Computed values

Formula, Symmetry, Case, Method, Remark, E_f [eV per atom]
Ag1 O3 Ta1, R-3c, -, MACE-MPA-0 (machine-learned potential), -, -2.15
Al3 As1 Ga3 P2 Sb3, P31m, -, PET-MAD-S 1.6+D3(BJ) (machine-learned potential), -, -0.35
Sc3In2N5, C2/m, -, DFT-PBE, -, -0.96
HfTeS2, P21/m, "sheet, 1 layer", vdW-DF-cx, doubtful: it includes the strain energy of another functional's geometry, -1.13
Al3 N4 Sc1, Cm, -, PET-OMat-S (machine-learned potential), -, -1.45
Al3 As5 Ga1 In1, Imm2, -, PBE+D3(BJ), doubtful: it includes the strain energy of another functional's geometry, -0.33
CuSnO2, P4mm, -, SevenNet-l3i5 (machine-learned potential), doubtful: it includes the strain energy of another functional's geometry, -0.85
Mo3 Re1 S5 Se3, Pm, -, DFT-r2SCAN, doubtful: it includes the strain energy of another functional's geometry, -0.72
Al4 In1 P5, R3m, -, PBE+D3(BJ), doubtful: it includes the strain energy of another functional's geometry, -0.51
Bi4S3Se3, C2/m, -, PBE+D3(BJ), -, -0.43
Cd1 In4 O8 Zn1, F-43m, -, PBE+D3(BJ), doubtful: it includes the strain energy of another functional's geometry, -1.49
Al4PAs2Sb, Cm, -, DFT-PBEsol, -, -0.36